Calculations on an atomically thin sheet of Ti3TeS2Se3 with DFT-r2SCAN (remark: doubtful) yield an E_vac − EF of 5.3 eV.
With DFT-r2SCAN, we obtain for a (100) film of AlCu (about 11 Å thick, with In for the outermost Al) an E_vac − EF of 4.2 eV.
With DFT-PBEsol, we obtain for a (110)-oriented surface of CrCo2Si (#225) (3.9 Å thin film) an E_vac − EF of 4.7 eV.
With DFT-PBEsol, we obtain for a (10-10)-oriented surface of TiTaN2 (#164) (5.1 Å thin film) an E_vac − EF of 4.2 eV.
With WC, we obtain for a (11-20)-oriented surface of ScVC2 (#166) (9.2 Å thin film) an E_vac − EF of 3.3 eV.
With r2SCAN+D3(BJ), we obtain for the (0001) surface of Te (P3121) (8.0 Å film) an E_vac − EF of 4.7 eV. Measurements on Te (A8, P3121) find a work function of 4.73 eV (thermionic).
Calculations on the (0001) surface of C40 CrSi2 (P6222) (6.3 Å film) with DFT-r2SCAN (remark: doubtful) yield an E_vac − EF of 4.2 eV. In experiments on CrSi2 (C40, P6222), the work function is 3.9 eV.
With revPBE+D3(BJ), we obtain for a slab model of the (001) surface of SrLaI4 (roughly 9 angstroms thick) an E_vac − EF of 2.3 eV.